Computed values

| crystal | case | method | remark | isotropic ⁶⁹Ga hyperfine coupling [MHz] | principal ⁶⁹Ga hyperfine value (smallest in size) [MHz] | principal ⁶⁹Ga hyperfine value (middle in size) [MHz] | principal ⁶⁹Ga hyperfine value (largest in size) [MHz] |
|---|---|---|---|---|---|---|---|
| amorphous InGaZnO4 of low density (4.75 g/cm³) | Ga atom (neighbours O at 1.85, 1.86, 1.86 and 1.88 Å; nearest metal Zn at 2.82 Å; 1.75 Å from the defect) at an O vacancy with one H 3.6 Å away (charge 0; as H on metal; the missing O was bonded to 1 In, 2 Ga and 1 Zn; the metals nearest to the vacant site are Ga at 1.8 Å, Zn at 2.7 Å, Ga at 3.0 Å, Ga at 3.4 Å and Ga at 3.7 Å) | r²SCAN | not checked against measurements; a learned potential made the glass; this method's Ga and In couplings were 30 to 70% too small in two measured radicals; the isotropic part lacks core polarization; this form is never the stable one in HSE06 | 38.6 | 36.3 | 36.8 | 42.8 |